Simulation summary

crystal	system	theory	remark	most stable defect charge state with the Fermi energy at the valence-band maximum of GaN [e]	charge state with the lowest formation energy for E$_F$ at the CBM of GaN [e]
H interstitial near the Al$_2$O$_3$/GaN(0001) interface	1.3 Å into GaN, measured from its Ga-face (0001) junction with Al$_2$O$_3$ (interface 1), N coordination 1 at defect charge +1, Ga coordination 1 at defect charge -1	r2SCAN meta-GGA	one site in one model; shallow levels aren't counted; its depth differs with its charge	1	-1
nitrogen vacancy near the SiO$_2$/GaN(1$\bar{1}$00) interface	1.8 Å inside the GaN layer from interface no. 2, 4-fold Ga coordination	HSE06 hybrid DFT	one site in one model; shallow levels aren't counted; the defect moves or rebonds away from this site; a charge may be bound only by the small cell	2	1
N vacancy near the interface of Si$_3$N$_4$ deposited on the polar faces of GaN	interface 2 between GaN (N face, (000$\bar{1}$)) and amorphous Si$_3$N$_4$, 1.4 Å into the Si$_3$N$_4$, 3 Si nearest neighbours	HSE06 hybrid DFT	one site in one model; shallow levels aren't counted	1	-1